Formula; Symmetry; System; Functional; Remark; E_form [eV]
Sc₂HfN₃; No. 164; neutral carbon in an interstitial position, 24-atom supercell, referenced to the pure elements; r2SCAN; -; 5.09
Mg₃RuRh₂Sn₃; No. 189; neutral magnesium vacancy, 27-atom supercell, referenced to the pure elements; PBEsol; -; 1.98
InGa4AsSb4; Cm; neutral Cu interstitial, 30-atom cell, from the pure elements; MACE-MPA-0 (machine-learned potential); -; 1.06
Ca₅Y₃S₈; No. 166; neutral nitrogen in an interstitial position, 32-atom supercell, referenced to the pure elements; LDA; doubtful: it includes the strain energy of another functional's geometry; 0.24
TiPtSi; No. 186; neutral antisite titanium on the silicon sublattice, 36-atom supercell, referenced to the pure elements; mBEEF; doubtful: it includes the strain energy of another functional's geometry; 1.75
ordered AlP₀.₅As₀.₅; No. 166; neutral antisite arsenic on the aluminum sublattice (next to 6 As), 32-atom supercell, referenced to the pure elements; r2SCAN+SOC; doubtful: it includes the strain energy of another functional's geometry; 1.06
KSrNb₂O₆F; No. 71; neutral oxygen vacancy (site 2 of 4), 44-atom supercell, referenced to the pure elements; r2SCAN+rVV10; -; 6.26
K3TaNb2O9; Pm; neutral Nb vacancy (site 1 of 2), 30-atom cell, from the pure elements; r2SCAN; -; 18.34
TiCrN; No. 129; neutral antisite titanium on the chromium sublattice, 24-atom supercell, referenced to the pure elements; r2SCAN-L; doubtful: it includes the strain energy of another functional's geometry; -0.03
Sc₄CSe₃; No. 65; neutral scandium vacancy (13-fold site), 32-atom supercell, referenced to the pure elements; HSE06; doubtful: it includes the strain energy of another functional's geometry; 2.98
SnSi2Ge3; Pmm2; neutral Si vacancy (next to 2 Si and 2 Sn), 24-atom cell, from the pure elements; LDA; doubtful: it includes the strain energy of another functional's geometry; 2.20
Sr₂Pd₃InGe₄; No. 115; neutral strontium vacancy, 30-atom supercell, referenced to the pure elements; PBEsol; -; 3.71
ordered PtSe₁.₈Te₀.₂; No. 156; neutral selenium vacancy (site 3 of 9), 45-atom supercell, referenced to the pure elements; HSE06+D3(BJ); doubtful: it includes the strain energy of another functional's geometry; 2.09
TiNbMo₂; No. 216; neutral antisite titanium on the molybdenum sublattice (next to 4 Mo and 4 Ti), 32-atom supercell, referenced to the pure elements; MS-B86bl; doubtful: it includes the strain energy of another functional's geometry; 0.19
ordered InAs₀.₂₅Sb₀.₇₅; No. 2; neutral antisite antimony on the arsenic sublattice, 32-atom supercell, referenced to the pure elements; r2SCAN; -; 0.20
ordered AlAs₀.₅Sb₀.₅; No. 166; neutral hydrogen in an interstitial position, 28-atom supercell, referenced to the pure elements; GAM; doubtful: it includes the strain energy of another functional's geometry; 0.97
rhombohedral KNbO₃; -; neutral oxygen vacancy, 35-atom supercell, referenced to the pure elements; r2SCAN; -; 5.29
NaBaScSi₂O₇; No. 11; neutral oxygen vacancy (site 4 of 5), 24-atom supercell, referenced to the pure elements; HSE06; -; 6.01
MgMnCo₃O₈; No. 5; neutral interstitial oxygen, 26-atom supercell, referenced to the pure elements; PBEsol; -; 1.31
Hf₂TiSe₄Te₂; -; neutral hafnium vacancy (next to 3 Se and 3 Te) in a sheet, 27-atom supercell, referenced to the pure elements; HSE06; doubtful: it includes the strain energy of another functional's geometry; 5.71
Au₄Ag₅InSn₂; No. 156; neutral antisite silver on the indium sublattice, 48-atom supercell, referenced to the pure elements; r2SCAN; doubtful; -0.18
W₂Cr₂CN₃; No. 187; neutral carbon vacancy, 32-atom supercell, referenced to the pure elements; TM; doubtful: it includes the strain energy of another functional's geometry; 0.70
ZrMo₂N₃; No. 193; neutral antisite molybdenum on the zirconium sublattice, 36-atom supercell, referenced to the pure elements; HSE06; doubtful: it includes the strain energy of another functional's geometry; 1.73
CdSnSe2; P-1; neutral Sn vacancy (site 2 of 2), 24-atom cell, from the pure elements; SCAN; doubtful: it includes the strain energy of another functional's geometry; 0.51
Cd5Se2Te3; Imm2; neutral Te vacancy (site 2 of 2), 30-atom cell, from the pure elements; rev-vdW-DF2; doubtful: it includes the strain energy of another functional's geometry; 2.29
InAl₅As₆; No. 1; neutral antisite aluminum on the arsenic sublattice (site 3 of 3), 36-atom supercell, referenced to the pure elements; AM05; doubtful: it includes the strain energy of another functional's geometry; 3.81
NbCoGe; No. 216; neutral niobium vacancy, 48-atom supercell, referenced to the pure elements; r2SCAN; -; 4.63
Ag₆Mo₂O₇F₃Cl; No. 156; neutral fluorine vacancy, 38-atom supercell, referenced to the pure elements; r2SCAN; doubtful: it includes the strain energy of another functional's geometry; 5.05
TiVO₃; No. 155; neutral oxygen vacancy (site 2 of 2), 40-atom supercell, referenced to the pure elements; r2SCAN; -; 6.03
SrBPO5; P3121; neutral O vacancy (next to 2 B), 24-atom cell, from the pure elements; PBEsol; -; 6.21
AuCu₅Sn₃Bi₃; No. 156; neutral antisite tin on the copper sublattice (site 5 of 5), 36-atom supercell, referenced to the pure elements; MACE-MPA-0 (machine-learned potential); -; 0.50
NbRu4CuAl4; Amm2; neutral Al vacancy (next to 2 Cu and 6 Ru), 40-atom cell, from the pure elements; SevenNet-0 (machine-learned potential); -; 3.09